Calculated properties

compound  space group  system  experimental value  theory  remark  result
AlAsGaSb  P3m1, #156  -  -  PBE  -  lattice constant a 4.210 Å; lattice constant c 6.950 Å; density 4.566 g/cm³; mean distance to the nearest neighbour 2.545 Å; shortest distance from Al to its first shell of neighbours 2.544 Å; longest distance from Al to its first shell of neighbours 2.703 Å
NiAuSn8  C222  -  -  LDA  -  lattice constant a 6.336 Å; lattice constant b 11.34 Å; lattice constant c 6.365 Å; density 8.753 g/cm³; mean distance to the nearest neighbour 2.687 Å
manganese telluride  Fm-3m, #225  -  MnTe (hexagonal, P63/mmc): density 6 g/cm³ (298 K)  PBEsol  not the ground state  lattice constant a 5.603 Å; density 6.893 g/cm³; mean distance to the nearest neighbour 2.802 Å
ordered InP0.75As0.25  Amm2, #38  -  -  PBEsol  -  lattice constant a 4.196 Å; lattice constant b 8.390 Å; lattice constant c 11.85 Å; density 4.992 g/cm³; mean distance to the nearest neighbour 2.556 Å
In3Cu5O4  Pm  -  -  PBE  -  lattice constant a 5.058 Å; lattice constant b 6.838 Å; lattice constant c 6.226 Å; density 5.731 g/cm³; mean distance to the nearest neighbour 1.954 Å; β of the conventional cell 102.3 °
AlC2ScZn  P-4m2, #115  at p = 4.5 GPa  -  PBEsol  -  lattice constant a 3.610 Å; lattice constant c 4.882 Å; density 4.210 g/cm³; mean distance to the nearest neighbour 2.177 Å; shortest distance from Zn to its first shell of neighbours 2.175 Å; longest distance from Zn to its first shell of neighbours 2.553 Å
TiTaO4  P-4m2  -  -  PBEsol  -  lattice constant a 3.459 Å; lattice constant c 5.047 Å; density 8.053 g/cm³; mean distance to the nearest neighbour 1.977 Å; shortest distance from Ti to its first shell of neighbours 1.987 Å; longest distance from Ti to its first shell of neighbours 1.987 Å
CuO2V  P63/mmc, #194  at p = 3 GPa  -  PBE  -  lattice constant a 2.931 Å; lattice constant c 11.81 Å; density 5.540 g/cm³; mean distance to the nearest neighbour 1.900 Å; mean distance from the V site to its 6 nearest neighbours 2.012 Å
iron tetrapolyvanadate  Fmmm, #69  -  -  PBE+U  -  lattice constant a 3.729 Å; lattice constant b 11.87 Å; lattice constant c 21.40 Å
ordered PdGe0.5Si0.5  P21, #4  -  -  PBEsol  -  lattice constant a 4.963 Å; lattice constant b 4.719 Å; lattice constant c 5.113 Å; density 8.750 g/cm³; mean distance to the nearest neighbour 2.483 Å; β of the conventional cell 96.37 °
Mg2Cr3O8  P63mc  -  -  PBE+U  -  lattice constant a 5.861 Å; lattice constant c 9.460 Å
PdNi3Ge2Si2  Pm  -2% uniaxial strain along [100]  -  PBE  -  lattice constant a 5.290 Å; lattice constant b 3.480 Å; lattice constant c 5.929 Å; density 7.362 g/cm³; mean distance to the nearest neighbour 2.345 Å; shortest distance from Ni to its first shell of neighbours 2.308 Å
Fe3Pt4Ni5  Pmmm  -1.2% uniaxial strain along [001]  -  PBEsol  -  lattice constant a 3.646 Å; lattice constant b 3.711 Å; lattice constant c 10.92 Å; density 13.96 g/cm³; mean distance to the nearest neighbour 2.548 Å; shortest distance from Pt to its first shell of neighbours 2.535 Å
CoPdSi2  P4/mmm, #123  -  -  PBEsol  -  lattice constant a 2.812 Å; lattice constant c 6.151 Å; density 7.564 g/cm³; mean distance to the nearest neighbour 2.461 Å
ordered PbS0.5Te0.5  C2/m, #12  uniaxial [001] strain of -3%  -  PBEsol  -  lattice constant a 7.613 Å; lattice constant b 13.34 Å; lattice constant c 7.319 Å; density 8.182 g/cm³; mean distance to the nearest neighbour 2.962 Å; shortest distance from S to its first shell of neighbours 2.875 Å
RuNi  R-3m  -  -  PBE  -  lattice constant a 2.619 Å; lattice constant c 12.62 Å; density 10.61 g/cm³; mean distance to the nearest neighbour 2.591 Å; shortest distance from Ru to its first shell of neighbours 2.591 Å; longest distance from Ru to its first shell of neighbours 2.619 Å